Simulation summary

Q: What does HSE06 give for AlAu5Hf (space group P4/mmm)?
A: The calculated bandgap energy is 0.00 eV.

Task: estimate the r²SCAN result for Ba3BeN2O (space group P4/mmm) (remark: without LO-TO splitting).
Answer: highest optical phonon frequency at Γ 1197 cm^-1

Q: What does PBEsol give for ordered Hg0.5Zn0.5PbTe2 (space group C2/m) (same cell size and shape as HgSn2ZnTe4)?
A: The lowest q = 0 optical phonon frequency ν_opt (minus sign if imaginary) is 39.69 cm^-1.

Task: estimate the PET-MAD-S 1.6 (machine-learned potential) result for B2Mo2W (space group P4/mbm).
Answer: bulk elastic modulus 250 GPa

Q: What does r²SCAN give for ordered MgSi0.5Ge0.5Se3 (space group R3)?
A: The atomic volume is 21.9 Å³/atom.

Task: estimate the PET-OMat-S (machine-learned potential) result for LaPd2Y (space group P4/mmm).
Answer: E_form -0.81 eV atom⁻¹

Q: What does r²SCAN give for CHf2N3Ti2 (space group Pmmm) (remark: without LO-TO splitting)?
A: The highest optical phonon frequency at Γ is 700 cm^-1.

Task: estimate the MACE-MPA-0+D3(BJ) (machine-learned potential) result for Sc2O3 (space group C2/m).
Answer: lowest q = 0 optical phonon frequency ν_opt (minus sign if imaginary) 94.78 cm^-1